The etch step (*Ge)2(*GeH)GeF + H2O(g) → (*Ge)2GeF(OH) + *GeH2 (H2O breaking the Ge-Ge dimer bond) on Ge(100)-(2×1), with one H on each dimer atom (1.28 nm² cell) was studied in transition-state theory on HSE06-D3(BJ)//r²SCAN+rVV10 (remark: r2SCAN+rVV10 missed its lab check on barriers), where its log10 of the rate constant in s⁻¹ for reaction from the adsorbed state at 25 °C equals -8.6, its log10 of the rate constant in s⁻¹ for reaction from the adsorbed state at 250 °C equals -0.1 and its log10 of the rate constant in s⁻¹ for reaction from the adsorbed state at 600 °C equals 4.3.

Within r²SCAN, the (Li_Zn–V_Se) defect complex in zinc-blende ZnSe (F4̄3m, #216) (charge +1, atom: Zn with 3 Se at 2.37 to 2.38 Å, 3.1 Å from the defect) is found to have a ground-state Bader charge of Zn of 0.76 e and a shift in the QTAIM atomic charge of Zn from its value in the defect-free crystal of -0.04 e.

The (N_O–V_Zn) defect complex in B4 zinc oxide (total magnetic moment 2 μB for q = -1 and 1 μB for q = -2) was studied in r²SCAN + one-dimensional multiphonon theory with HSE06 coupling (remark: one charge is never the lowest (negative U); such values missed their lab check badly, and real capture can be far faster), where its σ_n(T = 300 K) for direct multiphonon capture of an electron at a defect of charge -1 equals 1.3e-18 cm².

Mo₃Al (Pm3̄n, #223) (Cr₃Si-type crystal, [100] shear loading on (011), cell otherwise free to relax) was studied in RPBE, where its τ_true(γ = 21%) equals 18.5 GPa, its τ_true(γ = 24.5%) equals 20.3 GPa, its τ_true(γ = 28%) equals 21.6 GPa, its τ_true(γ = 31.5%) equals 21.9 GPa and its τ_true(γ = 35%) equals 21.1 GPa.

Within r²SCAN with semicore states, a Zn atom (bonded to 4 O at 1.92 to 2.02 Å) in amorphous In-Zn oxide (In:Zn = 2:1) (defect-free, quenched sample 5) (remark: such values missed their lab check; a learned potential made the glass) is found to have a ⁶⁷Zn NMR quadrupolar coupling parameter C_Q of 16.8 MHz.

The etch step *SnCl2 + HCl(g) → *SnCl2-Cl + H (on 1 O) (HCl splitting its H-Cl bond; once the site has reacted with 2 HCl) on bare rutile SnO₂(110) slab (cell area 1.29 nm²) was studied in rev-vdW-DF2//r²SCAN+rVV10 (remark: not checked against measurements; sensitive to the slab's thickness), where its ΔE_ads prior to reaction (< 0 when bound) equals -0.21 eV.

the hcp Ru(0001) / 4 atomic planes of hcp Ti(0001) / CsCl-type RuAl(110) junction (bottom-to-top order, 12:10:6 commensurate interface supercell (surface cells per layer), max. strain 3.7%, layer-to-layer twist of close-packed rows 27°, then 21°) was studied in LAK + Landauer transport (remark: the same calculation in r2SCAN missed its lab check on sharp joins of pure metals; an idealized interface), where its RA product equals 3.15 fΩ m², its average probability that an electron coming from the lower Ru is reflected equals 84.5 %, its R̄ for electrons incident from the upper RuAl equals 80.6 % and its area-normalised Landauer conductance, G/A equals 0.2622 ×10¹⁵ S/m².

a near-interfacial V_Si center in a Si₂N₂O-on-Si(001) stack (0.9 Å into the Si from interface 2, at a site bonded to 1 N + 1 O + 2 Si) was studied in TASK (remark: one site in one model; one charge is only metastable; its rebonding leaves an atom further out short of a bond; the same calculation in HSE06 missed its lab check), where its trap energy E_T − E_V for the +2/+1 transition, referenced to the Si valence band equals -0.49 eV.

Cl at a vacancy trap on the W sublattice of WC (tungsten carbide) (P6̄m2, #187) (Cl with 5 W and 5 C neighbors, host C shifted to off-lattice positions) was studied in r²SCAN, where its Cl LVM energy (lowest of 3 modes, fixed host) equals 32 meV, its second-lowest of the three local vibrational mode energies of Cl (host atoms fixed) equals 47 meV and its highest Cl vibrational frequency ħω in the rigid-lattice approximation equals 60 meV.

Pt₂Si (diplatinum silicide) (I4/mmm, #139) was studied in PBEsol + non-self-consistent spin-orbit coupling on rescaled r²SCAN geometries (remark: not checked against measurements), where its bulk ballistic conductance per unit area along [111̄] at 300 K equals 0.757 ×10¹⁵ S/m².

An In atom (bonded to 6 O at 2.16 to 2.31 Å) in amorphous indium gallium oxide with an atomic In:Ga ratio of 2:1 (quenched, defect-free, sample ID 8) was studied in LAK on r²SCAN geometries (remark: such values missed their lab check, which had only other elements; a learned potential made the glass), where its indium-115 quadrupolar coupling C_Q equals 212 MHz.

GdScO₃ in its perovskite form ((111)-oriented film under 0% biaxial strain, space group P21/c) was studied in HSE06 on r²SCAN+rVV10 geometries (remark: not checked against measurements; functionals give different space groups; 4f levels left out), where its calculated E_g equals 6.13 eV.

the gas-phase abstraction Ru(CH3)Cp(CO)2 + NH2 → Ru(CH2)Cp(CO)2 + NH3 was studied in PBE0-D3(BJ)//ωB97X-D3(BJ) (remark: the same calculation in ωB97M-V missed its lab check on transition metals' reaction enthalpies), where its enthalpy of reaction at 298 K equals -32.3 kJ mol⁻¹.

Within rev-vdW-DF2, the band of the umbrella of CH3 bonded to N (mixed with the antisymmetric deformation of CH3 bonded to N; antisymmetric deformation of CH3 bonded to Si; 2 modes per cell) at the reacting site after the step SiMe3(NMe2) → SiMe3* + NMe2* on adsorbate-free monoclinic ZrO₂(1̄11) (1.3 nm² surface cell) (remark: not checked against measurements; the product may have lower forms) is found to have an integrated IR absorption intensity per cell, polarised along the surface normal of 1.4 km/mol.

Within r²SCAN on r²SCAN+rVV10 geometries, an O atom (bonded to C, and to Ti of the surface) of intact adsorbed CF3COOH on bare anatase TiO2(101) (coverage 0.86 per nm²) is found to have a ground-state Bader charge of O of -1.23 e, a Bader charge of O with the core hole (hole charge included) of -0.71 e and a number of electrons gained by the adsorbate on core-hole formation from Bader analysis, which overestimates the charge transfer of 0.17.

the aqueous cleavage of the Si-H bond of Si(SiH3)3-H (a cluster model of silicon) by HF (1 further explicit water, etchant at 1 mol/L, direct path with no adduct) was studied in PBE0-D3(BJ)/SMD//B3LYP-D4 (remark: this method missed its lab check), where its activation free energy at 25 °C (largest rise from the reactants or any earlier minimum) equals 150.2 kJ mol⁻¹ and its log10(k_Eyring/s⁻¹) per bond at 25 °C with 1 mol/L etchant equals -13.5.

The ligand transfer Cl* + HCOOH → HCOO* + HCl, which hands HCOO to a top Ga atom (originally bonded to 3 N and 2 Cl) on GaN(0001) with Cl:Ga(top) = 3:4 (1.05 nm² supercell) was studied in r²SCAN+rVV10 (remark: the polar slab has an unscreened field), where its oxygen-gallium distance in the transition-state geometry, for the bond that forms equals 1.81 angstrom, its hydrogen-chlorine distance in the transition-state geometry, for the bond that forms equals 1.36 angstrom, its r(H-O) at the TS, bond broken equals 2.14 angstrom, its Cl–Ga distance at the saddle point, shorter of two bonds broken by the reaction equals 2.32 angstrom, its Cl-Ga interatomic distance at the saddle point, longer of two bonds the reaction breaks equals 3.73 angstrom and its lower bound on the imaginary frequency of the transition state equals 478 1/cm.

A surface W atom (bonded to 10 W, and to N of the adsorbate; 0.1 Å above the adsorbate-free surface's top heavy atom; one of 2 alike) beside the adsorbed product of the step NMe2* → MeN=CH2* + H* (earlier: NMe2 is adsorbed alone) on clean (110) surface of tungsten (surface coverage 0.88 nm⁻²) was studied in r²SCAN on r²SCAN+rVV10 geometries (remark: the product may have lower forms), where its ground-state Bader charge of W equals 0.25 e, its Bader charge of W with the core hole (hole charge included) equals -0.32 e and its range of initial-state W 4f7/2 core-level shifts among like atoms (max − min) equals 0.13 eV.

Within r²SCAN, Cu substituting for Co at the coincidence interface of B20 CoSi(001) with Ta-terminated WC-type TaN(0001) (one solute atom per 1.54 nm², matched at 8:21 surface cells, rotated by 0°, TaN strained by -0.5% and -1.5%) (remark: this method missed its lab check; an idealized interface, with no sites tried inside the TaN; r2SCAN probably overstates its magnetism; the host has moments that may be an artifact; the interface was relaxed in a higher electronic state; the conductor would break within itself first) is found to have an effect of solute on work of separation, per solute atom, Rice-Wang (positive = cohesion-enhancing, negative = embrittling), TaN-side fracture surface carrying the solute of 0.62 eV and a change in interfacial work of separation ΔW_sep per area, solute on the TaN side after fracture of 0.06 J/m².

Within DD-r²SCAN, the (Be_Ga–S_O) defect complex in beta-gallium oxide (C2/m, #12) (minimum-energy configuration at every charge state) (remark: not checked against measurements) is found to have a lowest principal value of the defect elastic dipole, q = +1, Fermi energy at the valence-band maximum (expansion positive) of -7.9 eV, a middle principal elastic dipole moment at charge +1, Fermi level at VBM (sign convention: positive expands the crystal) of 4.3 eV and a largest eigenvalue of the defect force-dipole tensor at charge +1, with the Fermi level at the valence band edge (positive when the defect expands the lattice) of 13.4 eV.

A Sb atom (in a molecule with no bond to the surface; bonded to 3 O) of intact adsorbed Sb(OEt)3 on (101) face of alpha-cristobalite SiO₂ carrying 4.9 hydroxyls per square nanometre as single silanols (surface coverage 0.61 nm⁻²) was studied in r²SCAN ΔSCF on r²SCAN+rVV10 geometries (remark: not checked against measurements), where its initial-state part of the Sb 3d5/2 shift (relative to Sb bonded to 3 O in gaseous Sb(OEt)3) equals 0.72 eV.

Within one-shot HSE06 on r²SCAN+rVV10 orbitals and geometries, a vacuum-separated Hf₀.₅Zr₀.₅O₂ (010) slab containing 3 cation planes and constructed from the non-centrosymmetric orthorhombic structure (space group Pca2_1) (polar axis along c, alternating Hf and Zr planes, clean surfaces) (remark: not checked against measurements; it may have no barrier to the lower form; only metastable; the k-mesh can miss a band edge) is found to have a lower-vacuum-level-side electron affinity of 2.81 eV.

Within ωB97M-V//ωB97X-D3(BJ), the protolytic elimination of HBr from Ta(OH)₂Br₃ + H₂O to form Ta(OH)₃Br₂ in the gas phase (remark: this method missed its lab check on activation energies; a lower saddle may exist) is found to have a TS enthalpy at 298 K relative to separated reactants (singlet pathway, step 2 of 2) of -9.2 kJ mol⁻¹.

Within r²SCAN+rVV10//rev-vdW-DF2, H loss from adsorbed AlH(CH₃)₂ to give Al(CH₃)₂* and H* on the Al/Ni termination of NiAl(110) after preadsorption of 5.3 CH₃/nm² (supercell area of 0.94 nm²) (remark: the same calculation in rev-vdW-DF2 missed its lab check on clean surfaces' barriers) is found to have a forward activation barrier from the adsorbed reactant of 0.26 eV, a reverse activation barrier from the separately adsorbed products of 0.31 eV, an E_a,app (from the gas-phase reactant) of -2.01 eV and a TS energy shift, covered minus clean surface, gas-referenced of 0.03 eV.

Within ωB97M-V/SMD//B3LYP-D4, the intermediate in the aqueous cleavage of the Si-N bond of Si(NH2)3-NH2 (a cluster model of silicon nitride) by water (2 further explicit waters, in pure water, associative path; at this point: adduct) is found to have a Wiberg index of the scissile Si–N bond to the leaving group of 0.35, a net atomic charge of the silicon centre from intrinsic atomic orbitals of 1.74 e, a q_IAO(leaving N) of -0.77 e and a Wiberg bond order (WBO) of the new silicon–oxygen bond of 0.60.

interstitial O near the interface of SiO2 on Si(110) (1.2 Å into the Si from interface 2, bonded to 2 Si at charge 0, bonded to 2 Si at charge -2, Fermi level at the VBM of Si, against O2 molecules) was studied in HISS (remark: one site in one model; not checked against measurements), where its ΔH_f (q = 0) equals -3.81 eV.

Within r²SCAN, an O atom (bonded to 1 Ga and 2 Zn; to 2 Ga and 1 Zn without the defect; 3.71 Å from the defect) at interstitial H (charge -1; as a hydroxyl; nearest metals Zn at 2.3 Å, Zn at 2.4 Å, Zn at 2.4 Å, Zn at 2.7 Å and Ga at 2.9 Å) in amorphous gallium zinc oxide with an atomic Ga:Zn ratio of 1:2 (remark: such values missed their lab check; a learned potential made the glass; it may ionize in a larger cell; metals trap two of the electrons, and in HSE06 such forms are almost never as stable as charge +1; includes a lasting rearrangement of the glass) is found to have a C_Q(¹⁷O) of 4.67 MHz and a η_Q of 0.64.

Within GGA-PBEsol, the band of the bend of OH bonded to Mo and Si (the lower in wavenumber of 2 such; one mode per cell) at the reacting site after the step O-H* + MoO2Cl2 → O-MoO2Cl* + HCl on 4H-SiC(0001) with 1 ML of OH atop the surface Si atoms (1.0 nm² surface cell) (remark: not checked against measurements; an idealized termination; the product may have lower forms; rough, from few k-points) is found to have an in-plane infrared intensity I_x + I_y per cell of 7.0 km/mol.

Mn on Ti's site in tetragonal SrTiO3 (I4/mcm) (charge -1, spin 2, about C1 symmetry, nucleus: O with 1 Ti at 1.88 Å, 1 Mn at 1.98 Å and 4 Sr at 2.67 to 2.83 Å, 1.98 Å from the atom with the most spin) was studied in r²SCAN on HSE06 geometries (remark: some of the distortion may be the host's own), where its ¹⁷O quadrupolar coupling constant C_Q equals -2.23 MHz and its Voronoi atomic spin population ρ equals 0.024 electrons.

Pb on Ga's site in Ga3AlP4 (P-43m) (an ordered alloy, with the pure elements as reservoirs) was studied in rev-vdW-DF2 with HSE06 band edges (remark: not checked against measurements), where its defect formation energy with E_F halfway between the VBM and CBM equals 2.22 eV and its preferred defect charge q with the electron chemical potential at mid-gap equals 1 e.

The (B_Mg–B_Mg) defect complex in B1 magnesium oxide (charge -1, C2v symmetry, atom: the other of the defect's two B, with 2 O, 1 B and 1 Mg as neighbours) was studied in r²SCAN, where its highest local vibrational mode (LVM) frequency with only this atom allowed to move equals 1127 1/cm, its second-highest vibrational wavenumber from the single-atom partial Hessian (all other atoms frozen) equals 752 1/cm and its Einstein-oscillator wavenumber ν̃_E for one atom vibrating along its axis of smallest force constant in an otherwise rigid lattice equals 511 1/cm.

Within PBE0-D3(BJ) on r²SCAN+rVV10 geometries, the reaction Si-O + HBr → Si-Br + H-O of one molecule with one Si-O bond in amorphous MgSiO3 (at one 1.66 Å bond picked for a low transition state and for a low product, with the attacked Si bonded to 4 O, and the leaving O to 1 Si and 2 Mg at angles of 93° and 115° to the bond) (remark: a learned potential made the glass; the molecule splits at another bond first; the attacked bond doesn't fully break) is found to have a calculated product-state energy gap of the cell at the Gamma point of 6.00 eV.